DFT results

baddeleyite-type hafnium dioxide, S–Ti defect pair (SO–TiHf), charge -1, spin 1/2, on the O site with 3 Hf at a mean 2.08 Å, about C1 symmetry, nucleus: Hf with 7 O at 2.04 to 2.25 Å, 3.24 Å from the atom with the most spin / DFT-HSE06 / ∫(ρ↑ − ρ↓) dV over the atom's Voronoi cell 0.003 electrons / integrated d spin density inside the atomic PAW sphere 0.002 electrons
4H-carborundum, Cl on the C site complexed with vanadium on the Si site, 4H polytype, charge -1, spin 3/2, on the hexagonal site of C and the hexagonal site of Si, about Cs symmetry, nucleus: Si with 4 C at 1.85 to 1.90 Å, 2.78 Å from the atom with the most spin, mean of 2 alike / DD-PBE0 on HSE06 geometries / ∫(ρ↑ − ρ↓) dV over the atom's Voronoi cell 0.067 electrons